Computed values

According to SevenNet-0 (machine-learned potential), Ta₂AgCu₅ in P4/mmm, no. 123 has a shear modulus (VRH average) of 49.36 GPa, an E_Hill of 136.4 GPa, an elastic stiffness c11 of 268.7 GPa, an elastic stiffness c12 of 121.3 GPa, an elastic stiffness c13 of 179.2 GPa and an elastic stiffness c33 of 248.4 GPa.
According to PET-OMAD-S (machine-learned potential), CuGaC₄P₄ in P4̄3m, no. 215 has an elastic stiffness c11 of 34.75 GPa, an elastic stiffness c12 of 31.31 GPa, an elastic stiffness c44 of -0.77 GPa and a highest zone-center phonon frequency of the computed cell of 1413 cm^-1.
According to PBEsol, RbCa₂BO₃Br₂ in R32, no. 155 has an incompressibility of 22 GPa.
At the PET-OMAD-S (machine-learned potential) level, Ir2Hg5 in C2/m (remark: without LO-TO splitting) shows a maximum zone-center phonon frequency (no LO-TO splitting) of 178 cm^-1.